Simulation summary

We ran HSE06 on r²SCAN geometries on a Zn atom (neighbours O at 1.91, 1.97 and 1.99 Å; H at 1.79 Å; nearest metal In at 2.94 Å; 1.79 Å from the defect) at an O vacancy holding two H (charge +1; as two H on metals; the missing O was bonded to 3 In and 1 Zn; nearest metals In at 2.0 Å, Zn at 2.1 Å, In at 2.3 Å, In at 2.5 Å and Zn at 3.6 Å) in amorphous In-Ga-Zn-O (In:Ga:Zn = 2:1:2) (remark: a learned potential made the glass; the structure isn't a minimum in HSE06; the isotropic part lacks core polarization; this form is never the stable one in HSE06) and found that its isotropic ⁶⁷Zn hyperfine coupling is 1.1 MHz, its principal ⁶⁷Zn hyperfine value (smallest in size) is 0.0 MHz, its principal ⁶⁷Zn hyperfine value (middle in size) is -0.9 MHz and its principal ⁶⁷Zn hyperfine value (largest in size) is 4.2 MHz. When a Zn atom (neighbours O at 1.98, 2.01 and 2.02 Å; nearest metal Zn at 2.58 Å; 1.64 Å from the defect) with the most spin in its sphere at an O vacancy (charge +1; the missing O was bonded to 4 Zn; nearest metals Zn at 1.6 Å, Zn at 2.1 Å, Zn at 2.7 Å, Zn at 2.7 Å and Ga at 3.2 Å) in a-Ga-Zn-O (cation ratio Ga:Zn = 1:5) is calculated with LAK on r²SCAN geometries (remark: not checked against measurements; a learned potential made the glass; the isotropic part lacks core polarization; this form is never the stable one in HSE06), the isotropic ⁶⁷Zn hyperfine coupling is 284 MHz, the principal ⁶⁷Zn hyperfine value (smallest in size) is 271 MHz, the principal ⁶⁷Zn hyperfine value (middle in size) is 276 MHz and the principal ⁶⁷Zn hyperfine value (largest in size) is 307 MHz. We ran LAK on r²SCAN geometries on a Zn atom (neighbours O at 1.91, 1.98, 2.17 and 2.20 Å; nearest metal In at 2.79 Å; 2.19 Å from the defect) at an O vacancy (charge +1; the missing O was bonded to 1 In and 2 Zn; nearest metals Zn at 1.7 Å, Zn at 2.2 Å, In at 2.2 Å, Zn at 2.8 Å and In at 3.2 Å) in amorphous In-Ga-Zn-O (In:Ga:Zn = 1:1:2) (remark: not checked against measurements; a learned potential made the glass; it may ionize in a larger cell; the isotropic part lacks core polarization; this form is never the stable one in HSE06) and found that its isotropic ⁶⁷Zn hyperfine coupling is 19.8 MHz, its principal ⁶⁷Zn hyperfine value (smallest in size) is 14.3 MHz, its principal ⁶⁷Zn hyperfine value (middle in size) is 18.8 MHz and its principal ⁶⁷Zn hyperfine value (largest in size) is 26.2 MHz. We ran LAK on r²SCAN geometries on a Zn atom (neighbours O at 1.93, 1.99 and 1.99 Å; nearest metal Zn at 2.83 Å; 1.96 Å from the defect) at an O vacancy (charge +1; the missing O was bonded to 1 In and 2 Zn; nearest metals Zn at 1.7 Å, Zn at 2.0 Å, In at 2.4 Å, In at 3.4 Å and Zn at 3.6 Å) in a-In-Zn-O (cation ratio In:Zn = 1:1) (remark: not checked against measurements; a learned potential made the glass; the structure isn't a minimum in HSE06; it may ionize in a larger cell; the isotropic part lacks core polarization; this form is never the stable one in HSE06) and found that its isotropic ⁶⁷Zn hyperfine coupling is 167 MHz, its principal ⁶⁷Zn hyperfine value (smallest in size) is 156 MHz, its principal ⁶⁷Zn hyperfine value (middle in size) is 160 MHz and its principal ⁶⁷Zn hyperfine value (largest in size) is 186 MHz. When a Zn atom (neighbours O at 1.91, 1.94 and 1.97 Å; nearest metal Ga at 2.91 Å; 1.96 Å from the defect) at an O vacancy (charge +1; the missing O was bonded to 2 Ga and 1 Zn; nearest metals Ga at 1.8 Å, Zn at 2.0 Å, Ga at 2.7 Å, Ga at 3.5 Å and Ga at 3.6 Å) in a-Ga-Zn-O (cation ratio Ga:Zn = 1:1) is calculated with LAK on r²SCAN geometries (remark: not checked against measurements; a learned potential made the glass; the isotropic part lacks core polarization; this form is never the stable one in HSE06), the isotropic ⁶⁷Zn hyperfine coupling is 43.6 MHz, the principal ⁶⁷Zn hyperfine value (smallest in size) is 37.8 MHz, the principal ⁶⁷Zn hyperfine value (middle in size) is 39.3 MHz and the principal ⁶⁷Zn hyperfine value (largest in size) is 53.8 MHz. When a Zn atom (neighbours O at 1.93, 1.99 and 2.01 Å; nearest metal Zn at 2.69 Å; 2.11 Å from the defect) at an O vacancy holding one H (charge 0; as H on metal; the missing O was bonded to 1 Ga and 2 Zn; nearest metals Ga at 1.8 Å, Zn at 1.9 Å, Zn at 2.1 Å, Zn at 3.0 Å and Ga at 3.4 Å) in amorphous Ga-Zn oxide (Ga:Zn = 1:2) is calculated with LAK on r²SCAN geometries (remark: not checked against measurements; a learned potential made the glass; the isotropic part lacks core polarization; this form is never the stable one in HSE06), the isotropic ⁶⁷Zn hyperfine coupling is 94.0 MHz, the principal ⁶⁷Zn hyperfine value (smallest in size) is 82.0 MHz, the principal ⁶⁷Zn hyperfine value (middle in size) is 87.0 MHz and the principal ⁶⁷Zn hyperfine value (largest in size) is 114 MHz. We ran r²SCAN on a Zn atom (neighbours O at 1.88, 1.93 and 1.95 Å; nearest metal In at 2.73 Å; 1.98 Å from the defect) at an O vacancy (charge +1; the missing O was bonded to 1 In and 3 Zn; nearest metals In at 1.6 Å, Zn at 2.0 Å, Zn at 2.2 Å, Zn at 2.6 Å and Zn at 3.0 Å) in amorphous In-Ga-Zn oxide (In:Ga:Zn = 5:1:6) (remark: not checked against measurements; a learned potential made the glass; the isotropic part lacks core polarization; this form is never the stable one in HSE06) and found that its isotropic ⁶⁷Zn hyperfine coupling is 51.7 MHz, its principal ⁶⁷Zn hyperfine value (smallest in size) is 41.5 MHz, its principal ⁶⁷Zn hyperfine value (middle in size) is 48.6 MHz and its principal ⁶⁷Zn hyperfine value (largest in size) is 65.2 MHz. We ran LAK on r²SCAN geometries on the metal with the most spin at interstitial H (charge 0; with a neutral H atom or a hole on O) in amorphous In-Zn oxide (In:Zn = 1:3) (remark: a learned potential made the glass; the isotropic part lacks core polarization; such forms are almost never the stable ones; some sites aren't minima in HSE06; most sites ionize in HSE06) and found that its isotropic ⁶⁷Zn hyperfine coupling (mean over 11 sites where that is Zn) is -33.0 MHz, its isotropic ⁶⁷Zn hyperfine coupling (lowest of 11 sites where that is Zn) is -60.0 MHz, its isotropic ⁶⁷Zn hyperfine coupling (highest of 11 sites where that is Zn) is 32.0 MHz and its scatter (1σ) of the isotropic ⁶⁷Zn hyperfine coupling (over 11 sites where that is Zn) is 26 MHz. When a Zn atom (neighbours O at 1.84, 1.90 and 1.93 Å; H at 1.74 Å; nearest metal Ga at 2.91 Å; 1.74 Å from the defect) at interstitial H (charge 0; as H on metal; nearest metals Zn at 1.7 Å, In at 2.6 Å, In at 2.8 Å, In at 3.0 Å and Ga at 3.2 Å) in amorphous InGaZnO4 of low density (4.75 g/cm³) is calculated with r²SCAN (remark: a learned potential made the glass; the structure isn't a minimum in HSE06; the isotropic part lacks core polarization; this form is never the stable one in HSE06), the isotropic ⁶⁷Zn hyperfine coupling is -60.2 MHz, the principal ⁶⁷Zn hyperfine value (smallest in size) is -34.4 MHz, the principal ⁶⁷Zn hyperfine value (middle in size) is -68.9 MHz and the principal ⁶⁷Zn hyperfine value (largest in size) is -77.2 MHz. When a Zn atom (neighbours O at 1.86, 1.91 and 1.99 Å; H at 1.71 Å; nearest metal Zn at 2.69 Å; 1.71 Å from the defect) at interstitial H (charge 0; as H on metal; nearest metals Zn at 1.7 Å, Zn at 1.8 Å, Zn at 2.1 Å, Zn at 3.5 Å and Ga at 3.5 Å) in amorphous In-Ga-Zn-O (In:Ga:Zn = 2:1:3) is calculated with LAK on r²SCAN geometries (remark: a learned potential made the glass; the structure isn't a minimum in HSE06; the isotropic part lacks core polarization; this form is never the stable one in HSE06), the isotropic ⁶⁷Zn hyperfine coupling is -22.2 MHz, the principal ⁶⁷Zn hyperfine value (smallest in size) is -8.0 MHz, the principal ⁶⁷Zn hyperfine value (middle in size) is -26.5 MHz and the principal ⁶⁷Zn hyperfine value (largest in size) is -32.2 MHz. We ran HSE06 on r²SCAN geometries on a Zn atom (neighbours O at 1.87, 1.96 and 1.98 Å; nearest metal Zn at 2.86 Å; 1.7 Å from the defect) with the most spin in its sphere at an O vacancy (charge +1; the missing O was bonded to 1 Ga and 3 Zn; nearest metals Zn at 1.7 Å, Zn at 1.9 Å, Zn at 2.2 Å, Zn at 2.9 Å and Ga at 2.9 Å) in amorphous In-Ga-Zn oxide (In:Ga:Zn = 1:3:6) (remark: not checked against measurements; a learned potential made the glass; the isotropic part lacks core polarization; this form is never the stable one in HSE06) and found that its isotropic ⁶⁷Zn hyperfine coupling is 174 MHz, its principal ⁶⁷Zn hyperfine value (smallest in size) is 165 MHz, its principal ⁶⁷Zn hyperfine value (middle in size) is 167 MHz and its principal ⁶⁷Zn hyperfine value (largest in size) is 191 MHz. When a Zn atom (neighbours O at 1.93, 1.94 and 2.03 Å; nearest metal Ga at 2.64 Å; 3.05 Å from the defect) at an O vacancy holding one H (charge 0; as H on metal; the missing O was bonded to 2 Ga and 1 Zn; nearest metals Ga at 1.9 Å, Ga at 2.0 Å, Zn at 2.1 Å, Ga at 2.6 Å and Zn at 3.1 Å) in a-Ga-Zn-O (cation ratio Ga:Zn = 2:1) is calculated with HSE06 on r²SCAN geometries (remark: not checked against measurements; a learned potential made the glass; the isotropic part lacks core polarization; this form is never the stable one in HSE06), the isotropic ⁶⁷Zn hyperfine coupling is 184 MHz, the principal ⁶⁷Zn hyperfine value (smallest in size) is 172 MHz, the principal ⁶⁷Zn hyperfine value (middle in size) is 176 MHz and the principal ⁶⁷Zn hyperfine value (largest in size) is 204 MHz. When a Zn atom (neighbours O at 1.87, 1.95 and 1.96 Å; nearest metal Ga at 2.98 Å; 1.88 Å from the defect) at an O vacancy (charge +1; the missing O was bonded to 2 Ga and 1 Zn; nearest metals Ga at 1.9 Å, Zn at 1.9 Å, Ga at 1.9 Å, Ga at 3.1 Å and Ga at 3.3 Å) in amorphous In-Ga-Zn oxide (In:Ga:Zn = 1:2:1) is calculated with LAK on r²SCAN geometries (remark: not checked against measurements; a learned potential made the glass; the structure isn't a minimum in HSE06; the isotropic part lacks core polarization; this form is never the stable one in HSE06), the isotropic ⁶⁷Zn hyperfine coupling is 21.0 MHz, the principal ⁶⁷Zn hyperfine value (smallest in size) is 13.8 MHz, the principal ⁶⁷Zn hyperfine value (middle in size) is 15.9 MHz and the principal ⁶⁷Zn hyperfine value (largest in size) is 33.3 MHz. When the metal with the most spin at interstitial H (charge 0; with a neutral H atom or a hole on O) in a-In-Zn-O (cation ratio In:Zn = 1:5) is calculated with r²SCAN (remark: a learned potential made the glass; the isotropic part lacks core polarization; such forms are almost never the stable ones; some sites aren't minima in HSE06; some sites ionize in HSE06), the isotropic ⁶⁷Zn hyperfine coupling (mean over 10 sites where that is Zn) is -32.0 MHz, the isotropic ⁶⁷Zn hyperfine coupling (lowest of 10 sites where that is Zn) is -52.0 MHz, the isotropic ⁶⁷Zn hyperfine coupling (highest of 10 sites where that is Zn) is 2.0 MHz and the scatter (1σ) of the isotropic ⁶⁷Zn hyperfine coupling (over 10 sites where that is Zn) is 17 MHz. We ran r²SCAN on a Zn atom (neighbours O at 1.93, 1.97 and 2.03 Å; nearest metal Zn at 2.89 Å; 1.68 Å from the defect) with the most spin in its sphere at an O vacancy (charge +1; the missing O was bonded to 1 In and 3 Zn; nearest metals Zn at 1.7 Å, Zn at 1.9 Å, In at 2.1 Å, Zn at 2.5 Å and Ga at 3.6 Å) in amorphous In-Ga-Zn-O (In:Ga:Zn = 1:1:4) (remark: not checked against measurements; a learned potential made the glass; it may ionize in a larger cell; the isotropic part lacks core polarization; this form is never the stable one in HSE06) and found that its isotropic ⁶⁷Zn hyperfine coupling is 233 MHz, its principal ⁶⁷Zn hyperfine value (smallest in size) is 223 MHz, its principal ⁶⁷Zn hyperfine value (middle in size) is 229 MHz and its principal ⁶⁷Zn hyperfine value (largest in size) is 248 MHz. We ran LAK on r²SCAN geometries on a Zn atom (neighbours O at 1.85, 1.86 and 1.92 Å; nearest metal Zn at 3.07 Å; 2.48 Å from the defect) at an O vacancy (charge +1; the missing O was bonded to 1 In and 3 Zn; nearest metals Zn at 1.9 Å, Zn at 2.4 Å, In at 2.4 Å, Zn at 2.5 Å and In at 3.3 Å) in amorphous In-Zn oxide (In:Zn = 2:1) (remark: not checked against measurements; a learned potential made the glass; the isotropic part lacks core polarization; this form is never the stable one in HSE06) and found that its isotropic ⁶⁷Zn hyperfine coupling is 13.5 MHz, its principal ⁶⁷Zn hyperfine value (smallest in size) is 8.5 MHz, its principal ⁶⁷Zn hyperfine value (middle in size) is 9.3 MHz and its principal ⁶⁷Zn hyperfine value (largest in size) is 22.7 MHz.